Simulation summary

| formula | symmetry | case | functional | remark | result | expt. |
|---|---|---|---|---|---|---|
| Sc₈Te₃Se | Amm2 | - | PET-OMat-S (machine-learned potential) | - | shear modulus (VRH average) 35.61 GPa; E_VRH 91.27 GPa; highest zone-center phonon frequency of the computed cell 285.1 cm⁻¹; ΔE_mix vs. I4/mmm Sc₂Te and I4/mmm Sc₂Se 12.69 meV atom⁻¹; Poisson's ratio (Hill) 0.282; isotropic aggregate V_P 4.772 km/s | - |
| Pd₄In₃Al | P4/mmm | neutral antisite Pd on the Al sublattice (Pd_Al), supercell size: 32 atoms | r2SCAN meta-GGA | - | electronic density of states near the Fermi level (within about 0.4 eV) 0.340 states/eV per atom | - |
| Mn₂Co₃Si | Cmmm | (010) surface plane, thickness t = 17.9 Å | r2SCAN meta-GGA | - | specific surface energy 2.04 J/m2 | - |
| NbVN₂ | P6̄m2 | C atom occupying a N lattice site (C_N) (next to 6 V), 1 out of 24 | GGA-PBEsol | - | electronic density of states near the Fermi level (within about 0.4 eV) 0.370 states/eV per atom | - |
| Y₂Sc₅AlN₈ | C2/m | P atom occupying a N lattice site (P_N) (next to 4 Sc and 2 Y), 1 out of 16 | HSE06 hybrid DFT | - | calculated max. energy gap near E_F 0.888 eV; calculated ε(lowest unoccupied) − ε(highest occupied) 0.888 eV | - |
| PtInF₆ | C2/m | free-standing 2D crystal, 2-layer stack | r²SCAN+D3(BJ) | - | mean nearest-neighbour (NN) spacing 1.999 Å; distance between the outermost atomic planes 6.636 Å; mean layer spacing 4.107 Å | - |
| Ga₄AlP₃Sb₂ | Cm | In atom occupying a Ga lattice site (In_Ga) (site 2 of 4), 1 out of 12 | r2SCAN meta-GGA | - | cell parameter a 13.52 Å; lattice constant b 4.064 Å; lattice constant c 9.953 Å; mean dopant–neighbour distance over the 4 closest atoms 2.638 Å; ΔV/V (per-atom volumes) 1.494 % | - |
| Mg₃HfCo₈ | P3m1 | - | PBEsol+DMFT | - | largest paramagnetic-state d-shell local moment at long times 0.461 Bohr magnetons; largest instantaneous d-electron local moment 1.478 Bohr magnetons | - |
| Sc₆As₃SeS₂ | C2/m | - | r2SCAN meta-GGA | - | cell parameter a 16.61 Å; lattice constant b 3.813 Å; lattice constant c 7.631 Å | - |
| Ti₃GeO₈ | Cmmm | neutral O vacancy (V_O) (site 2 of 3), supercell size: 24 atoms | TM | - | calculated max. energy gap near E_F 2.040 eV; calculated ε(lowest unoccupied) − ε(highest occupied) 0.000 eV | - |
| TiP₂O₆F₂ | P3̄m1 | - | SevenNet-l3i5+D3(BJ) (machine-learned potential) | - | lowest zone-centre optic mode frequency (negative when imaginary) -37.63 cm⁻¹ | - |
| Ti₈N₄O | P4̄m2 | neutral native N interstitial (Nᵢ), supercell size: 26 atoms | GGA-PBEsol | - | electronic density of states near the Fermi level (within about 0.4 eV) 0.546 states/eV per atom | - |
| scheelite-type KTcO₄ | - | - | SevenNet-l3i5 (machine-learned potential) | - | enthalpy of formation -1.70 eV per atom | formation enthalpy -1035.1 kJ/mol (298 K) |
| Mg2AgF5 | Cmcm | neutral O interstitial, 48-atom cell | GW (G0W0 from r²SCAN) | - | calculated ε(lowest unoccupied) − ε(highest occupied) 4.246 eV | - |
| Ga3PAs2 | C2 | (100) surface, 5.9 Å film | vdW-DF-cx | doubtful: it includes the strain energy of another functional's geometry | specific surface energy 0.90 J/m2 | - |
| LaScNi₂Si₂ | P3̄m1 | (112̄0) surface plane, thickness t = 4.1 Å | GGA-PBEsol | - | electronic density of states near the Fermi level (within about 0.2 eV) 0.867 states/eV per atom | - |
| Y₄Bi₃ | I4̄3d | neutral native Bi interstitial (Biᵢ), 28-atom supercell, Y-rich conditions | GGA-PBEsol | - | formation energy E_f 5.18 eV | - |
| CuHfNS | R3̄m | - | r²SCAN+D3(BJ)-ATM | - | m_h* (harmonic average over directions) 0.931 m0 | - |
| CrSnO4 | I-4m2 | - | GGA-PBEsol | - | electronic density of states near the Fermi level (within about 0.4 eV) 0.312 states/eV per atom; spin polarisation in the vicinity of the Fermi level 98.27 %; largest local magnetic moment (spin contribution) 1.803 Bohr magnetons | - |
| MnRh₆Al₅ | Cmmm | (010) surface plane, thickness t = 6.3 Å | DFT-LDA | doubtful: it includes the strain energy of another functional's geometry | specific surface energy 2.47 J/m2 | - |
| ScOI | - | Br atom occupying an I lattice site (Br_I) (2-fold site) in a sheet, with 12.5% bromine | r²SCAN+SOC | - | calculated max. energy gap near E_F 2.179 eV; calculated ε(lowest unoccupied) − ε(highest occupied) 2.179 eV | - |
| Ni6InSn | P-6m2 | Pd substituting for Ni (site 2 of 2), 1 in 18 | r2SCAN meta-GGA | - | cell parameter a 5.286 Å; lattice constant c 4.215 Å; mean dopant–neighbour distance over the 12 closest atoms 2.657 Å; ΔV/V (per-atom volumes) 1.696 % | - |
| Zr₁₀NiSnSb₄ | C2 | neutral antisite Sn on the Zr sublattice (Sn_Zr) (6-fold site), supercell size: 32 atoms | HSE06 hybrid DFT | - | electronic density of states near the Fermi level (within about 0.4 eV) 0.593 states/eV per atom | - |
| TlI₃ | Pnma | (010) surface plane, thickness t = 9.3 Å | GGA-PBEsol | - | electron affinity (EA) 4.53 eV | - |